At the DFT-r2SCAN level, Cu<sub>2</sub>SiSe<sub>2</sub>S (space group Cmc2<sub>1</sub>, #36) shows a shear modulus μ of 34 GPa and an E-modulus of 89 GPa.

At the DFT-r2SCAN level, intermetallic Nb<sub>4</sub>Mo<sub>3</sub>Ru (space group Pmmm, #47) shows a shear modulus μ of 94 GPa and an E-modulus of 249 GPa.

According to DFT-r2SCAN, intermetallic LiNi<sub>2</sub>Cu<sub>3</sub> (space group R-3m, #166) has a shear modulus μ of 60 GPa and an E-modulus of 159 GPa.

According to DFT-r2SCAN, CdHf6N4 (space group Cmcm) has a shear modulus μ of 111 GPa and an E-modulus of 282 GPa.

At the DFT-r2SCAN level, Y2Ru2O7 (space group Fd-3m) shows a shear modulus μ of 97 GPa and an E-modulus of 251 GPa.

According to DFT-r2SCAN, the nickel germanide NiGe (space group P4/nmm, #129) has a shear modulus μ of 52 GPa and an E-modulus of 139 GPa.

At the r2SCAN+rVV10 level, the zinc beryllium telluride ZnBe<sub>4</sub>Te<sub>5</sub> (space group I-4, #82) shows a shear modulus μ of 38 GPa and an E-modulus of 95 GPa.

According to DFT-r2SCAN, hexagonal YGaO3 (space group P63cm) has a shear modulus μ of 80 GPa and an E-modulus of 208 GPa.

At the r2SCAN+rVV10 level, brannerite-type ZnV2O6 (space group C2/m) shows a shear modulus μ of 51 GPa and an E-modulus of 131 GPa.

At the DFT-r2SCAN level, intermetallic Pd<sub>2</sub>Zn<sub>5</sub> (space group C2/c, #15) shows a shear modulus μ of 42 GPa and an E-modulus of 112 GPa.

According to r2SCAN+rVV10, intermetallic Ag<sub>5</sub>Ga<sub>2</sub> (space group C2/c, #15) has a shear modulus μ of 25 GPa and an E-modulus of 70 GPa.

At the r2SCAN+rVV10 level, the hafnium zirconium nitride Hf<sub>2</sub>Zr<sub>2</sub>N<sub>3</sub> (space group C2/m, #12) shows a shear modulus μ of 120 GPa and an E-modulus of 306 GPa.